Calculated properties

r²SCAN+D3(BJ) run on BiSbTe3, ultrathin sheet (remark: doubtful) finished: ionization potential (IP) = 5.25 eV
r²SCAN run on NbSI2, ultrathin sheet finished: ionization potential (IP) = 5.48 eV
HSE06@PBE run on ZnCl2, sheet finished: ionization potential (IP) = 8.94 eV
r²SCAN run on HfSeTe, sheet, +1.2% biaxial strain in its plane finished: ionization potential (IP) = 5.02 eV
PBE+D3(BJ) run on BeSiCSe, sheet, on the lattice of BeSiCTe (remark: doubtful) finished: ionization potential (IP) = 4.98 eV
GGA-PBEsol run on InSe, sheet finished: ionization potential (IP) = 6.01 eV
r²SCAN run on ZnCdCl4, sheet finished: ionization potential (IP) = 8.17 eV
HSE run on boron nitride, ultrathin sheet, +1% biaxial strain in its plane finished: ionization potential (IP) = 6.67 eV
GGA-PBE run on PtZrSSe3, sheet (remark: doubtful) finished: ionization potential (IP) = 5.47 eV
r²SCAN run on CaCdCl4, ultrathin sheet finished: ionization potential (IP) = 8.40 eV
PBE+D3 run on stannic sulfide, ultrathin sheet, +2% biaxial strain in its plane finished: ionization potential (IP) = 6.95 eV
HSE03 run on hafnium(IV) sulfide, ultrathin sheet finished: ionization potential (IP) = 6.89 eV
GGA-PBEsol run on plumbous oxide, ultrathin sheet, +0.75% biaxial strain in its plane finished: ionization potential (IP) = 4.64 eV
GGA-PBE run on Mo2SSe3, ultrathin sheet (remark: doubtful) finished: ionization potential (IP) = 5.33 eV
HSE06@PBE run on stannous selenide, ultrathin sheet, +1% biaxial strain in its plane finished: ionization potential (IP) = 4.76 eV
WC run on ZrSSe, ultrathin sheet, +0.8% biaxial strain in its plane (remark: doubtful) finished: ionization potential (IP) = 5.82 eV
GGA-PBEsol run on stannic selenide, ultrathin sheet finished: ionization potential (IP) = 5.98 eV
GGA-PBE run on indium(II) telluride, ultrathin sheet finished: ionization potential (IP) = 5.03 eV
GGA-PBE run on Bi3SbS3Te3, sheet, -2% biaxial strain in its plane (remark: doubtful) finished: ionization potential (IP) = 5.46 eV
MS2 run on Mo2S3Se, ultrathin sheet (remark: doubtful) finished: ionization potential (IP) = 5.44 eV
GGA-PBEsol run on SnSb2Te4, ultrathin sheet finished: ionization potential (IP) = 4.83 eV
rVV10 run on GeSb2Se2Te2, ultrathin sheet, +1.5% uniaxial strain along a shortest lattice vector (remark: doubtful) finished: ionization potential (IP) = 5.99 eV
GGA-PBE run on tungsten(IV) selenide, ultrathin sheet finished: ionization potential (IP) = 5.10 eV
GGA-PBEsol run on Bi2Te2Se, sheet finished: ionization potential (IP) = 5.41 eV
GGA-PBEsol run on Sn3PbS2Se2, ultrathin sheet, +1.5% biaxial strain in its plane (remark: doubtful) finished: ionization potential (IP) = 4.63 eV
PW91 run on HfSSe, sheet (remark: doubtful) finished: ionization potential (IP) = 5.98 eV
HSE run on stannous sulfide, ultrathin sheet (remark: doubtful) finished: ionization potential (IP) = 7.17 eV
LDA run on In3GaSe3S, ultrathin sheet, -1.2% biaxial strain in its plane (remark: doubtful) finished: ionization potential (IP) = 6.09 eV
SCAN run on Sn2SSe, ultrathin sheet, on the lattice of Ge2SSe finished: ionization potential (IP) = 4.33 eV
GGA-PBEsol run on Cr4S3OBr4, ultrathin sheet, +2% biaxial strain in its plane (remark: doubtful) finished: ionization potential (IP) = 5.68 eV
GGA-PBE run on titanium disulphide, ultrathin sheet finished: ionization potential (IP) = 5.75 eV
GGA-PBEsol run on BiSbBr6, ultrathin sheet finished: ionization potential (IP) = 6.73 eV